With r2SCAN+SOC, we obtain for AgCu2AsTe4 in I-42m (remark: doubtful: it includes the strain energy of another functional's geometry) an E_f of -0.1 eV per atom.

With TPSS, we obtain for Fr2AsCl5 in I4mm an E_f of -1.4 eV per atom.

With r2SCAN, we obtain for KCdP in P6_3/mmc an atomic volume of 28 Å^3/atom.

Calculations on Ba3NiO4 in I4/mmm with PET-MAD-S 1.6 (machine-learned potential) yield a stiffness matrix element C44 of 13.31 GPa, a Poisson's ratio νH in the Hill approximation of 0.338, a longitudinal wave speed cL in a polycrystal of 4.574 km/s, a transverse acoustic velocity vT in polycrystalline form of 2.263 km/s and a Debye temperature from elastic constants of 292.5 K.

With MACE-MPA-0 (machine-learned potential), we obtain for RhCu2Al4 in I4/mmm (remark: without LO-TO splitting) a top zone-centre optical mode of 345 cm⁻¹.

Calculations on NbMo2VSi4 in Pmm2 with PBEsol yield an electronic DOS in a window of about ±0.2 eV centered on the Fermi energy of 0.609 states/eV per atom.

With PBEsol, we obtain for Ca10CuAg in I4/mmm (+2.4% biaxial strain in the (110) plane, other dimensions held) an electronic DOS in a window of about ±0.4 eV centered on the Fermi energy of 1.063 states/eV per atom, a strain energy Es of 6.496 meV/atom and a mean in-plane stress σ∥ (positive = tensile) of 1.157 GPa.

With PBEsol, we obtain for Sc3YO6 in R-3 an atomic volume of 13 Å^3/atom.

Calculations on ordered Cd0.25Zn0.75O in Amm2 with r2SCAN yield a harmonic mean of the directional hole effective masses of 0.417 m₀.

Calculations on Ba2FeO2F2 in I4/mmm with r2SCAN+rVV10 yield an atomic volume of 17 Å^3/atom.

With AM05, we obtain for RuPtO4 in Cmmm an atomic volume of 11 Å^3/atom.

With PBEsol+DMFT, we obtain for Cs2VI3F in Immm a calculated VBM–CBM gap of 3.2 eV.